Simulation summary

Formula  System  Theory  Remark  Log10 of the uptake rate on bare Si over that on Si2N2O (400 °C)  Log10 of the uptake rate on bare Si over that on Si2N2O (500 °C)  Log10 of the uptake rate on bare Si over that on Si2N2O (600 °C)
bare Si(100), with buckled dimers (p(2×2)) versus amorphous Si2N2O with 1.7 NH2, 3.4 OH and 3.4 NH per nm²  initial uptake of GeCl4 with no inhibitor, precursor at 10 Pa  transition-state theory on optB88-vdW//r2SCAN+rVV10 (no better than guessing on published processes)  r2SCAN+rVV10 missed its lab check on sticking probabilities; first steps on ideal surfaces, not a film's selectivity; one patch of a glass that a learned potential made; the slab has a lower form; this approach missed its lab check on selectivity; uptake on bare Si may be too low  4.0  3.8  3.5